Computed values

[r2SCAN] LaAuSi (Pmma, #51): calculated density = 8.587 g/cc, mean distance to the closest neighbouring atom = 2.693 angstrom, lattice parameter a = 4.309 angstrom, b-axis length = 4.205 angstrom, c = 7.768 angstrom, average distance from the La site to its 14 nearest neighbors = 3.427 angstrom
[SCAN] YScGa (P4/nmm, #129): mean density of states in a window of roughly ±0.2 eV centred on EF = 1.192 states/eV per atom
[EAM (force field)] NiAu (P4/nmm), at 8 GPa: volume per atom = 13.3 A^3/atom
[HSE06] Hf2Au3 (P4/nmm, #129): formation energy per atom = -0.59 eV/atom
[PBEsol] Mg5STe4 (I-4, #82): c13 = 34.79 GPa, c33 = 49.20 GPa, c44 = 18.12 GPa, VRH Poisson's ratio = 0.356, vL (polycrystal) = 3.978 km s⁻¹, transverse acoustic velocity vT in polycrystalline form = 1.882 km s⁻¹
[PBEsol+D3] B1 aluminium nitride, (110) biaxial strain, ε = -2%: total energy per atom referenced to zero strain = 15.00 meV/atom, average in-plane stress (σxx + σyy)/2 (tensile > 0) = -15.16 GPa
[HSE06] Pb4SSe2Te (R3m, #160), under biaxial strain of +3% in the (11-20) plane, other dimensions fixed: lowest zone-center optical phonon frequency (negative if imaginary) = 30.15 cm-1
[HSE06] KNaS (Pnma): formation energy per atom = -0.95 eV/atom
[PBEsol] KInMo2O8 (P-3m1, #164) (remark: without LO-TO splitting): highest Γ-point phonon frequency = 966 cm-1
[vdW-DF-cx] YTiSi (P4/nmm, #129): mean density of states in a window of roughly ±0.4 eV centred on EF = 1.100 states/eV per atom
[LDA] Ga2BSb3 (Imm2, #44) (remark: doubtful: it includes the strain energy of another functional's geometry): formation energy per atom = 0.12 eV/atom
[PBEsol] NiZn4Cu2 (I4/mmm, #139): formation energy per atom = -0.09 eV/atom
[LDA] Ga2NP (R3m, #160), (0001) biaxial strain, ε = +3%: theoretical bandgap = 0.00 eV
[HSEsol] TaNi2Si2 (I4/mmm), on the lattice of HfNi2Si2: lowest zone-center optical phonon frequency (negative if imaginary) = 88.97 cm-1
[r2SCAN+rVV10] K2GaO2F (P-3m1, #164) (remark: doubtful: it includes the strain energy of another functional's geometry): formation energy per atom = -2.25 eV/atom
[HSE06] NbHf2SiC4 (P3m1), on the lattice of NbTi2SiC4: mean density of states in a window of roughly ±0.2 eV centred on EF = 0.319 states/eV per atom
[r2SCAN+rVV10] Ag2CuAl (P4mm, #99): formation energy per atom = -0.06 eV/atom
[PET-OMat-S (machine-learned potential)] MnNi5 (P-6m2, #187): lowest zone-center optical phonon frequency (negative if imaginary) = 66.91 cm-1
[HSE06] ZrCoZn (Cmcm) (remark: without LO-TO splitting): highest Γ-point phonon frequency = 254 cm-1
[HSE06] MnTiF6 (R-3), on the lattice of MnNiF6: largest on-site spin moment = 4.430 μ_B
[r2SCAN+D3(BJ)-ATM] Y3LuO8 (Cm, #8): CBM effective mass = 1.34 m₀
[r2SCAN+SOC] Li2MgHgF6 (R3, #146): theoretical bandgap = 3.46 eV
[MACE-MPA-0 (machine-learned potential)] In4Al2P3Sb3 (P3m1, #156), +1.6% [11-20] uniaxial strain, lateral dimensions fixed: total energy per atom referenced to zero strain = 2.050 meV/atom, uniaxial normal stress (compression negative) = 1.394 GPa
[HSEsol+SOC] Hf2V3Pt (R-3m, #166), -1.5% [0001] uniaxial strain: theoretical bandgap = 0.00 eV
[SevenNet-0 (machine-learned potential)] CsNaCrCl6 (P312, #149): lowest zone-center optical phonon frequency (negative if imaginary) = 32.04 cm-1
[r2SCAN] MgYCuGa (F-43m): formation energy per atom = -0.39 eV/atom
[PBEsol] Cd3HgSe4 (P3m1, #156) (remark: without LO-TO splitting): highest Γ-point phonon frequency = 190 cm-1
[PBEsol] Ba2CdH6 (Fm-3m): formation energy per atom = -0.35 eV/atom
[PET-MAD-S 1.6 (machine-learned potential)] Zr2VMo2 (R-3m, #166): volume per atom = 17.7 A^3/atom
[PET-OMat-S (machine-learned potential)] Li2MgZnAs2 (P-4m2, #115) (remark: without LO-TO splitting): highest Γ-point phonon frequency = 391 cm-1
[r2SCAN] W5Mo (P-3m1, #164): mean density of states in a window of roughly ±0.2 eV centred on EF = 0.444 states/eV per atom, free-carrier plasma energy averaged over all directions = 7.631 eV, ωp (basal plane) = 7.636 eV, intraband plasma frequency ωp (E ∥ c) = 7.620 eV, (ρλ)_avg over directions = 8.314 10⁻¹⁶ Ω m², ρλ figure of merit for basal-plane transport = 8.314 10⁻¹⁶ Ω m²
[r2SCANh] ScNbS4 (P2/c, #13): theoretical bandgap = 1.05 eV